Simulation summary

non-crystalline In-Zn oxide of metal composition In:Zn = 5:1, O atom (bonded to 4 In at 2.18 to 2.38 Å), non-defective cell, melt-quench realization 6 by DFT-r2SCAN (remark: such values missed their lab check; a learned potential made the glass) => quadrupole coupling C_Q of ¹⁷O -1.94 MHz, field-gradient asymmetry η 0.79
diamond cubic Si, Ga$_{\mathrm{Si}}$-Au$_{\mathrm{Si}}$ associate, μ$_{tot}$(q = -1) = 1 μB, μ$_{tot}$(q = -2) = 0 μB by HSE06 + one-dimensional multiphonon theory (remark: such values missed their lab check badly, and real capture can be far faster) => direct multiphonon capture cross-section at 300 K (electron capture at charge -1) 8.7e-18 cm², direct multiphonon capture cross-section at 150 K (electron capture at charge -1) 2.5e-18 cm², direct multiphonon capture cross-section at 450 K (electron capture at charge -1) 1.3e-17 cm², direct multiphonon capture coefficient at 300 K (electron capture at charge -1) 1.8e-10 cm³/s, activation energy of the capture cross-section near 300 K (electron capture at charge -1) 0.03 eV
surface step chd* → cyclo[CH$_{2}$CHCHCHCHCH]* + H* on the Mo(110) surface carrying 3.6 preadsorbed PF$_{3}$ per nm², 1.12 nm² cell, chd: 1,3-cyclohexadiene by harmonic transition-state theory on rev-vdW-DF2 (remark: this method missed its lab check on clean surfaces' barriers; any barrier to entering the layer is left out; may be too fast, as any rise to the separated fragments isn't counted) => log10 of the reaction probability per collision from the gas (300 °C, if the layer doesn't block it) 0.0
the reactant complex of the gas-phase silylation Sc(N(CH3)2)3 + SiH4 → Sc(N(CH3)2)2(SiH3) + HN(CH3)2, singlet by r2SCAN-D4//ωB97X-D3(BJ) (remark: not checked against measurements) => enthalpy at 298 K relative to the separated reactants -35.9 kJ/mol
orthorhombic Sb$_{2}$Se$_{3}$, As$_{\mathrm{i}}$ defect, chemical potentials referenced to the elemental phases by DFT-HSE06 (remark: a lower state may be missing; not checked against measurements) => formation energy with Fermi level in mid gap 1.38 eV, most stable charge with Fermi level in mid gap 3 e, formation energy with Fermi level at valence band top (charge +3) -0.78 eV, formation energy with Fermi level at valence band top (charge +1) 0.67 eV, formation energy with Fermi level at valence band top (charge -1) 2.45 eV, formation energy with Fermi level at valence band top (charge -3) 5.09 eV
RuAl (Pm$\bar{3}$m), randomly located boron interstitial defects (B_i), 6.1 defects per 100 lattice sites by r2SCAN on PBEsol geometries => density of states at the Fermi level 0.57 states/(eV atom)
α-Al2O3 (R-3c), interstitial Fe, charge +1, 3 unpaired electrons, no free-carrier scattering, averaged over directions by HSE06 (partly with r2SCAN force constants) + T-matrix and Boltzmann transport (remark: the same calculation in r2SCAN missed its lab check on dopants that give free carriers; the defect's scattering is probably a little low; leaves out scattering by the defect's spin or reorientation) => threshold defect concentration (lowering the lattice thermal conductivity at 300 K by 10%) 2.3e+19 cm⁻³, threshold defect concentration (lowering the lattice thermal conductivity at 300 K by 50%) 3.6e+20 cm⁻³
ScAl (Pm$\bar{3}$m), vacancy-mediated migration of nickel, substitutional on the Sc site, paired with a Sc vacancy, chemical potentials limited by the elemental phases or spontaneous vacancy formation, competing compounds neglected by RPBE on r2SCAN geometries (remark: the same calculation in r2SCAN missed its lab check; the whole cell distorts, so it may depend on the cell's size; may not be converged with the cell's size; an upper bound; diffusion in real samples may be far faster) => activation energy of diffusion with equilibrium vacancies (Sc-rich) 2.52 eV, activation energy of diffusion with equilibrium vacancies (Al-rich) 1.65 eV